Calculations on a Te(O) center in β-Ga2O3 (charge +1, spin 1/2, on the O site with 3 Ga at a mean 1.91 Å, about Cs symmetry, nucleus: O with 3 Ga at 1.85 to 1.94 Å, 3.26 Å from the atom with the most spin, mean of 2 alike) with r2SCAN on HSE06 geometries (remark: this charge is never the stable one; in a test radical the isotropic part was over 25% off the all-electron value) yield a ¹⁷O Fermi contact term of -18.1 MHz and an anisotropic ¹⁷O hyperfine coupling constant b (A∥ = a + 2b) of -4.73 MHz.

Calculations on the non-close-packed step running along [11-2] on the (111) surface of CoSi2 (fluorite structure, unreconstructed, terrace ending in a whole Si-Co-Si layer, one layer high, from the vicinal (597) surface with terraces 13.2 Å wide, third lowest-energy edge termination in PBEsol at midway chemical potentials, whose least coordinated atom is Co with 4 neighbours, with 1 fewer Si atom per period than the crystal and its terraces would have, for the Co atom with 6 neighbours within 2.76 Å) with DFT-PBEsol yield an atomic shift from the bulk-truncated position perpendicular to the vicinal plane (positive toward the vacuum) of -0.07 angstrom, an average relative bond-length change Δd/d_bulk of -0.8 % and a centroid of the occupied d-projected DOS with respect to E_F of -1.99 eV.

With r2SCAN+rVV10, we obtain for a freestanding ZrO2 membrane with (110) faces and 6 cation layers, derived from the tetragonal P42/nmc polymorph (indexed on a 3.6 × 3.6 × 5.2 Å cell, with 1 HCl taken up on each face per 26 Å² cell) (remark: not checked against measurements; it may have no barrier to the lower form; sensitive to the arrangement of H; only metastable) an effective coordination number (ECoN) of cation layer 1 from the higher-vacuum-level surface of 6.1, an effective coordination number (ECoN) of cation layer 2 from the higher-vacuum-level surface of 6.5, an effective coordination number (ECoN) of cation layer 3 from the higher-vacuum-level surface of 6.6, an effective coordination number (ECoN) of cation layer 4 from the higher-vacuum-level surface of 6.7, an effective coordination number (ECoN) of cation layer 5 from the higher-vacuum-level surface of 6.4 and an effective coordination number (ECoN) of cation layer 6 from the higher-vacuum-level surface of 6.1.

Calculations on the reaction H2 → H* + H* (dissociative adsorption) on clean, OH-free siloxane surface of α-quartz SiO2(0001) (1.44 nm² cell) with transition-state theory on RPBE//r2SCAN+rVV10 (remark: r2SCAN+rVV10 missed its lab check on barriers; another bond may react more easily; may be largely strain) yield a log10(r/s⁻¹) per free site from the gas at 1 Torr and 100 °C of -44.5, a log10(r/s⁻¹) per free site from the gas at 1 Torr and 200 °C of -34.2, a log10(r/s⁻¹) per free site from the gas at 1 Torr and 300 °C of -27.6 and a log10(r/s⁻¹) per free site from the gas at 1 Torr and 400 °C of -22.9.

Calculations on Zn-doped Σ7 (321)[-111] symmetric tilt grain boundary in fcc Ir (one solute atom per 0.83 nm²) with RPBE (remark: only its sign in r2SCAN was checked against measurements) yield a ΔW_sep per solute atom (Rice-Wang), as-cleaved solute site, negative for embrittlement of -0.64 eV.

Calculations on H in a subsurface interstitial site below the Si-terminated (10-11) face of MoSi2 in its hexagonal form (the most weakly bound atom of an adsorbed layer of 9.8 H atoms/nm² (7 per cell), with the others left on the surface, most stable site 2.15 to 4.3 Å deep) with rev-vdW-DF2 yield a lowest of three vibrational eigenfrequencies with only the H atom free to move of 757 1/cm, a H vib. freq. (fixed host, 2nd highest of 3 modes) of 1168 1/cm and a highest of the three vibrational frequencies of H (host atoms fixed) of 1311 1/cm.

Calculations on SiMe3(NHSiMe3) adsorbed on Ge(100)-(2×1), with one OH and one H on each dimer, and every OH on the same side of the row (coverage 0.78 per nm², intact) with ωB97M-V//r2SCAN+rVV10 (remark: not checked against measurements) yield an adsorption energy, negative when adsorption is favourable of -0.96 eV.

Calculations on hexafluoroacetylacetone (enol) adsorbed on bare β-Si3N4(0001) (coverage 0.67 per nm², intact) with rev-vdW-DF2//r2SCAN+rVV10 (remark: not checked against measurements; the surface is metastable, as it has a lower form; at best metastable, as a reacted form is lower in r2SCAN+rVV10) yield an adsorption energy, negative when adsorption is favourable of -5.33 eV.

With rev-vdW-DF2, we obtain for Rh(CF3COCHCOCF3)(CO)2 adsorbed on Rh(100) (hfac: hexafluoroacetylacetonate) a ΔZPE_ads of -0.1 eV, a net Bader charge of the adsorbate of -1.11 e, a work function change upon adsorption at one adsorbate per 1.82 nm² of 0.35 eV and a highest adsorbate normal-mode frequency (harmonic approximation) of 3085 1/cm.

With DFT-r2SCAN, we obtain for OH-decorated Si dangling bond with three Si back-bonds near the HfSiO4/Si(001) interface (0.7 Å into the Si from interface 1, the upper (001) face of Si against HfSiO4) (remark: one site in one model; shallow levels aren't counted; a lower structure may be missing; its depth differs with its charge) a stable charge q for E_V ≤ E_F ≤ E_C of Si of 0.00 e.

Calculations on the reaction H2* → 2 H* on Al-terminated γ-TiAl(110) precovered with 4.4 N(CH3)2 per nm² (1.37 nm² cell) with RPBE//rev-vdW-DF2 (remark: not checked against measurements) yield a ΔE_r (each adsorbed species calculated separately) of -1.32 eV.

Calculations on a Si dangling bond (backed by two Si and one Ge, a centre of the Pb family) with As in place of the Si near the interface of SiO2/Si0.75Ge0.25(001) interface with the Si0.75Ge0.25 strained to Si (0.9 Å into the Si0.75Ge0.25 from interface 1) with DFT-HSE06 (remark: one site in one model) yield a net spin magnetic moment in charge state 0 of 0.00 μB, a nearest-neighbor distance of the As atom, to Si, charge state 0 of 2.339 angstrom and an IAO charge on the arsenic atom (q = 0) of -0.17 e.